Simulation summary

| Formula | Case | Method | Remark | Electric quadrupole interaction constant C_Q(⁶⁷Zn) [MHz] | Asymmetry η_Q of the quadrupole coupling tensor |
|---|---|---|---|---|---|
| amorphous form of InGaZnO4 | Zn atom (bonded to 5 O; 2.74 Å from the defect) at interstitial H (charge +1; as a hydroxyl; nearest metals Ga at 2.3 Å, Zn at 2.5 Å, Zn at 2.5 Å, In at 2.6 Å and Zn at 2.7 Å) | r2SCAN meta-GGA | such values missed their lab check; a learned potential made the glass | -15.1 | 0.54 |